Calculated properties

DFT-r2SCAN run on Ca2 La1 O6 Ta1 (R-3) finished: density = 5.698 g/cm³, mean distance to the nearest neighbour = 2.105 Å, lattice constant a = 5.926 Å, lattice constant c = 14.26 Å, mean distance from the La site to its 6 nearest neighbours = 2.406 Å
DFT-r2SCAN run on Al2 Ga1 In1 O6 (R-3), uniaxial strain ∥ [0001]: -1% finished: lattice constant a = 5.089 Å, lattice constant c = 13.95 Å, density = 5.327 g/cm³, mean distance to the nearest neighbour = 1.897 Å, shortest distance from Al to its first shell of neighbours = 1.854 Å, longest distance from Al to its first shell of neighbours = 2.042 Å